## wurtzite-structure Al0.83Sc0.17N with 8.33% of its cation sites occupied by La, unstressed, one Al36Sc8La4N48 SQS, +P to −P along the lowest unconstrained path located, 48 f.u. switched
r2SCAN results
remark: not checked against measurements
polarization switching barrier: 51.3 meV per formula unit

## gaseous Mo(EtCp)(CO)2(NO), name: dicarbonyl(ethylcyclopentadienyl)(nitrosyl)molybdenum
ωB97M-V//ωB97X-D3(BJ) results
N 2p contribution to the orbital occupied by the extra electron at the optimized anion geometry: 38 %
O 2p contribution to the orbital occupied by the extra electron at the optimized anion geometry: 29 %
Mo 4d contribution to the orbital occupied by the extra electron at the optimized anion geometry: 15 %
C 2p contribution to the orbital occupied by the extra electron at the optimized anion geometry: 14 %
rms radius of the added electron's orbital at the anion equilibrium geometry: 2.0 angstrom

## the aqueous equilibrium [Fe(H2O)6]²⁺ + C2H3N3 ⇌ [Fe(C2H3N3)(H2O)5]²⁺ + H2O, ligand, in any protonation state: 1,2,4-triazole
LC-ωPBE-D3(BJ)/SMD//B3LYP-D4 with no outer waters results
remark: the same calculation in ωB97M-V/SMD missed its lab check; the method's mean absolute error on like measurements is 8.8 log units
log10 of the association constant at 25 °C: 2.7

## boron nitride (No. 216), Sb substitutional on B (SbB), 1E20 defects/cc, defect charge +2, free-carrier scattering off
HSE06 (partly with r2SCAN force constants) + T-matrix and Boltzmann transport results
remark: the same calculation in r2SCAN missed its lab check on dopants that give free carriers; from a small supercell, whose images affect the defect strongly
average mass-only phonon-defect scattering rate at 3 THz: 2.6 ns⁻¹
average mass-only phonon-defect scattering rate at 4 THz: 13 ns⁻¹
average mass-only phonon-defect scattering rate at 6 THz: 560 ns⁻¹
average mass-only phonon-defect scattering rate at 8 THz: 280 ns⁻¹
average mass-only phonon-defect scattering rate at 12 THz: 69 ns⁻¹
average mass-only phonon-defect scattering rate at 16 THz: 58 ns⁻¹

## Mg-doped, O-deficient tetragonal HfO2 (P42/nmc) with Mg on 3.12% of cation sites and compensating vacancies on 1.56% of O sites, epitaxial constraint: polar phase (111), biaxial strain 0%, orientation of lowest energy for this phase, 1 SQS, Hf31MgO63
r2SCAN+rVV10 results
remark: this method missed its lab check; the tetragonal cell is distorted, and is tetragonal only on average
film energy relative to the polar orthorhombic phase (Pca2_1) film: 51.7 meV per formula unit

## the second intermediate in the aqueous cleavage of the Si-N bond of Si(OH)3-N(SiH3)2 (a cluster model of silicon nitride) by HF, 3 further explicit waters, etchant at 1 mol/L, associative path; at this point: adduct
B3LYP-D4/C-PCM results
length of the Si–N bond to the leaving group: 2.064 angstrom
Si-F bond length (entering group): 1.694 angstrom
angle between the newly formed bond and the leaving-group bond: 175 degrees

## InGaZnO4 (amorphous), In atom (bonded to 6 O; 2.61 Å from the defect) at interstitial H (charge +1; as a hydroxyl; nearest metals Ga at 2.4 Å, Ga at 2.5 Å, In at 2.5 Å, In at 2.6 Å and Zn at 3.3 Å)
r2SCAN results
remark: such values missed their lab check, which had only other elements; a learned potential made the glass
¹¹⁵In quadrupole coupling C_Q (eQV_zz/h): -83 MHz
asymmetry ηQ of the quadrupole coupling tensor: 0.70

## the gas-phase dissociation Si(OMe)3(StBu)⁻ (in loosely held pieces) → Si(OMe)2(StBu) + OCH3⁻
ωB97M-V//ωB97X-D3(BJ) results
remark: not checked against measurements
0 K dissociation energy: 4.08 eV

## the second intermediate in the aqueous cleavage of the Si-O bond of Si(NHSiH3)(OSiH3)(OH)-OSiH3 (a cluster model of silicon oxynitride) by HF2⁻, 3 further explicit waters, etchant at 1 mol/L, associative path; at this point: adduct
ωB97M-V/SMD//B3LYP-D4 results
WBI of the Si–O bond to the leaving group: 0.40
IAO atomic charge at the Si centre: 1.86 e
net atomic charge of the leaving O from IAO population analysis: -0.89 e
WBI(Si–F, new bond): 0.48

## InP(110) slab, initially bare, with F surface coverage of 16.3 atoms per square nanometre, reaction 1/2 F2(g) → F(surface), periodic surface cell, 1.47 nm² in area
rev-vdW-DF2//r2SCAN+rVV10 results
remark: r2SCAN+rVV10 missed its lab check on metals; a rebuilt layer, which a real surface needn't reach
mean energy of reaction for building up this coverage from zero: -3.28 eV
avg. reaction energy, initial coverage 12.2 nm⁻², final coverage as stated: -3.25 eV

## monoclinic hafnium oxide (No. 14), F-Mg pair (FO–MgHf), charge -1, on the O site with 3 Hf at 2.04 to 2.14 Å, atom: F with 2 Hf at 2.13 to 2.23 Å, 1 Mg at 2.19 Å and 4 O at 2.54 to 2.77 Å, part of the defect
PBEsol ΔSCF on r2SCAN geometries results
remark: such values missed their lab check, which had only other elements
ΔEB(F 1s) relative to F_O (q = +1): -0.96 eV

## wurtzite-structure Al0.67Sc0.33N with 12.5% of its cation sites occupied by Y, fully relaxed Al26Sc16Y6N48 supercell, one special quasi-random structure
r2SCAN+rVV10 results
average Born dynamical charge of N transverse to the c axis: -2.86 e
mean c-axis Born effective charge of N: -3.02 e

## polar orthorhombic zirconia, Cr substitutional on Zr (CrZr)
r2SCAN with HSE06 band edges results
remark: this method missed its lab check on levels
ZPL of the conduction-band-to-defect transition (initial charge state 0): 3.42 eV
E_rel (e⁻ capture at q = 0): 1.18 eV
average phonon energy ⟨ħω⟩ for electron trapping at a defect of charge 0: 70 meV
S (Huang–Rhys, lower bound) for e⁻ capture at q = 0: 16.7
configuration-coordinate crossing-point barrier for electron capture by the 0 charge state: 1.07 eV
300 K emission peak width (FWHM) for capture of a CBM electron by the 0 charge state: 0.72 eV

## missing O atom with S added, near the boundary of amorphous SiO2 on amorphous InGaZnO4 (model 2), 3.2 angstroms inside the InGaZnO4 (amorphous) from interface 1
r2SCAN results
remark: one site in one model; shallow levels aren't counted
stable charge state across the a-InGaZnO4 band gap: 0.00 e

## 1L-HfS2 on polar 1L-CuInP2S6, √3×√3 HfS2 on the Cu side of the 1×1 polar layer, rotated 30°, polar layer strained to match and polarized toward the interface
HSE06-D3(BJ) on r2SCAN+rVV10 geometries results
remark: not checked against measurements
step in the planar-averaged electrostatic potential, upper vacuum minus lower: 0.617 V

## single Pt adatom at a B-type step on Pt(111)
PBEsol results
relative energy of the lower-edge step site (terrace = 0): -0.984 eV